Task: estimate the DD-r²SCAN result for substitutional W in cubic diamond (carbon) (net magnetization 1 μB (q = +1), 2 μB (q = 0)).
Answer: generalized coordinate change ΔQ, charge states +1/0 0.33 amu^½ Å and maximum atomic displacement between charge states +1 and 0 0.02 Å

Task: estimate the DD-r²SCAN result for a Cd-on-Sn substitution in rutile tin dioxide in P4_2/mnm (net magnetization 2 μB (q = 0), 1 μB (q = -1)).
Answer: generalized coordinate change ΔQ, charge states 0/-1 1.33 amu^½ Å and maximum atomic displacement between charge states 0 and -1 0.08 Å

Task: estimate the HSE06 result for a Fe interstitial defect in monoclinic hafnia in P2_1/c (net magnetization 2 μB (q = 0), 1 μB (q = -1)).
Answer: generalized coordinate change ΔQ, charge states 0/-1 3.74 amu^½ Å and maximum atomic displacement between charge states 0 and -1 0.30 Å

Task: estimate the HSE06 result for a missing Ti atom in anatase titanium dioxide (net spin moment: 2 μB for charge 0, 1 μB for charge -1, metastable defect configuration for charge 0) (remark: one charge is never the lowest (negative U)).
Answer: generalized coordinate change ΔQ, charge states 0/-1 8.11 amu^½ Å and maximum atomic displacement between charge states 0 and -1 1.41 Å

Task: estimate the r²SCAN result for a Ge-on-La substitution in hexagonal lanthana in P-3m1 (net magnetization 0 μB (q = -1), 1 μB (q = -2)) (remark: one charge is never the lowest (negative U)).
Answer: generalized coordinate change ΔQ, charge states -1/-2 7.45 amu^½ Å and maximum atomic displacement between charge states -1 and -2 0.83 Å

Q: What does HISS give for an In-vacancy complex in diamond-cubic germanium in Fd-3m (net magnetization 1 μB (q = 0), 0 μB (q = -1)) (remark: it has rearranged away from the named sites; the spin is unsure)?
A: The generalized coordinate change ΔQ, charge states 0/-1 is 0.90 amu^½ Å and the maximum atomic displacement between charge states 0 and -1 is 0.03 Å.

Task: estimate the DD-r²SCAN result for a Nb-on-Mg substitution in MgO (magnesium oxide) in Fm-3m (net magnetization 1 μB (q = +2), 2 μB (q = +1)).
Answer: generalized coordinate change ΔQ, charge states +2/+1 1.11 amu^½ Å and maximum atomic displacement between charge states +2 and +1 0.12 Å

Q: What does DD-r²SCAN give for a defect pair of antisite Si on the N sublattice and an Al-on-Si substitution in β-silicon nitride (3-coordinate N site, mean N–Si bond length 1.73 Å, spin-only moments 0 μB (charge 0) and 1 μB (charge -1), charge -1 in a higher-lying local minimum) (remark: one charge is never the lowest (negative U); the pair isn't bound at some charges)?
A: The generalized coordinate change ΔQ, charge states 0/-1 is 3.61 amu^½ Å and the maximum atomic displacement between charge states 0 and -1 is 0.58 Å.

Task: estimate the DD-r²SCAN result for an Ag-on-Si substitution in zinc-blende SiGe (ordered alloy, total magnetic moment 2 μB for q = +1 and 1 μB for q = 0) (remark: the spin is unsure).
Answer: generalized coordinate change ΔQ, charge states +1/0 1.24 amu^½ Å and maximum atomic displacement between charge states +1 and 0 0.05 Å

Task: estimate the DD-r²SCAN result for a Cu-on-Ga substitution in zinc-blende gallium arsenide (net magnetization 2 μB (q = 0), 1 μB (q = -1)).
Answer: generalized coordinate change ΔQ, charge states 0/-1 1.58 amu^½ Å and maximum atomic displacement between charge states 0 and -1 0.06 Å

Q: What does HISS give for a Pd-on-Ga substitution in CuAu-I ordered InGaAs2 (net magnetization 1 μB (q = 0), 0 μB (q = -1))?
A: The generalized coordinate change ΔQ, charge states 0/-1 is 4.06 amu^½ Å and the maximum atomic displacement between charge states 0 and -1 is 0.25 Å.

Q: What does DD-r²SCAN give for Mg on Zn's site next to a vacancy of In in InGaZnO4 in P2/m (with its cations ordered, on the In site with 6 O neighbours at a mean 2.19 Å, net spin 1 μB at charge 0 and 2 μB at charge -1, in a metastable form at charge 0) (remark: the same atoms are lower as another defect; may be a broken-symmetry spin state; the pair isn't bound at some charges)?
A: The generalized coordinate change ΔQ, charge states 0/-1 is 3.27 amu^½ Å and the maximum atomic displacement between charge states 0 and -1 is 0.25 Å.

Q: What does DD-r²SCAN give for a Re-on-Ga substitution in zinc-blende gallium phosphide in F-43m (net magnetization 0 μB (q = 0), 1 μB (q = -1))?
A: The generalized coordinate change ΔQ, charge states 0/-1 is 2.03 amu^½ Å and the maximum atomic displacement between charge states 0 and -1 is 0.12 Å.

Task: estimate the DD-r²SCAN result for a Rh-on-Ti substitution in tetragonal STO (net magnetization 1 μB (q = 0), 0 μB (q = -1)) (remark: depends on the cell's size; may include a distortion of the host itself).
Answer: generalized coordinate change ΔQ, charge states 0/-1 1.44 amu^½ Å and maximum atomic displacement between charge states 0 and -1 0.07 Å

Q: What does r²SCAN give for a defect pair of a missing Zn atom and a N-on-O substitution in wurtzite zinc oxide (net magnetization 1 μB (q = +2), 2 μB (q = +1)) (remark: one charge is never the lowest (negative U); the same atoms are lower as another defect; it has rearranged away from the named sites)?
A: The generalized coordinate change ΔQ, charge states +2/+1 is 12.76 amu^½ Å and the maximum atomic displacement between charge states +2 and +1 is 1.77 Å.

Task: estimate the HSE06 result for near-interface O vacancy in Al2SiO5/GaN(0001) (3.3 Å into amorphous Al2SiO5 from interface 2 (N face, (000-1), of GaN against Al2SiO5), site bonded to 1 Al + 1 Si) (remark: one site in one model; a nearby site is lower; a lower state of another sort isn't counted; includes a wider rearrangement of the stack; a lower structure may be missing; this method missed its lab check; includes rebonding).
Answer: offset ΔQ of the potential energy minima in the configuration coordinate diagram, +2/0 21.9 amu^½ Å

Task: estimate the DD-r²SCAN result for a Ru-on-In substitution in cubic indium phosphide in F-43m (net magnetization 0 μB (q = +1), 1 μB (q = 0)).
Answer: generalized coordinate change ΔQ, charge states +1/0 2.44 amu^½ Å and maximum atomic displacement between charge states +1 and 0 0.13 Å

Task: estimate the HISS result for a P-on-Si substitution in Si2N2O (disilicon dinitride oxide) in Cmc2_1 (net spin moment: 1 μB for charge -2, 0 μB for charge -3, metastable defect configuration for charge -2) (remark: it has rearranged away from the named sites; one charge is never the lowest (negative U)).
Answer: generalized coordinate change ΔQ, charge states -2/-3 2.12 amu^½ Å and maximum atomic displacement between charge states -2 and -3 0.29 Å

Q: What does DD-r²SCAN give for a defect pair of a H interstitial defect and a C-on-Si substitution in alpha-quartz silica in P3_221 (net spin moment: 1 μB for charge 0, 0 μB for charge -1, metastable defect configuration for charge 0) (remark: one charge is never the lowest (negative U))?
A: The generalized coordinate change ΔQ, charge states 0/-1 is 2.48 amu^½ Å and the maximum atomic displacement between charge states 0 and -1 is 0.58 Å.

Task: estimate the HSE06 result for a defect pair of an O interstitial defect and a native C interstitial in 4H-silicon carbide (net spin moment: 0 μB for charge 0, 1 μB for charge -1, metastable defect configuration for charge 0).
Answer: generalized coordinate change ΔQ, charge states 0/-1 0.79 amu^½ Å and maximum atomic displacement between charge states 0 and -1 0.07 Å

Q: What does HSE06 give for a Rh-on-Hf substitution in HfZrO4 (HZO) in Pc (net spin moment: 1 μB for charge -2, 0 μB for charge -3, metastable defect configuration for charge -3)?
A: The generalized coordinate change ΔQ, charge states -2/-3 is 4.10 amu^½ Å and the maximum atomic displacement between charge states -2 and -3 is 0.61 Å.

Task: estimate the HSE06 result for a near-interface O vacancy at the nitrided SiO2/Si(110) interface (3.4 Å from interface 1 in a-SiO2, coordinated by 2 Si) (remark: one site in one model; one charge is only metastable; this method missed its lab check; includes rebonding).
Answer: offset ΔQ of the potential energy minima in the configuration coordinate diagram, +1/0 14.5 amu^½ Å

Q: What does HISS give for Al on Si's site next to In on Si's site in diamond cubic Si in Fd-3m (net spin 0 μB at charge 0 and 1 μB at charge -1)?
A: The generalized coordinate change ΔQ, charge states 0/-1 is 2.20 amu^½ Å and the maximum atomic displacement between charge states 0 and -1 is 0.20 Å.

Task: estimate the HSE06 result for Al on Si's site near the interface of SiO2 on the polar faces of Al0.25Ga0.75N (5.9 Å into the amorphous SiO2 from interface 1, the metal face, (0001), of Al0.25Ga0.75N against SiO2, at a site bonded to 4 O) (remark: one site in one model; involves a charge at which the stack's own anions bond to each other; this method missed its lab check; includes rebonding).
Answer: offset ΔQ of the potential energy minima in the configuration coordinate diagram, +1/0 6.1 amu^½ Å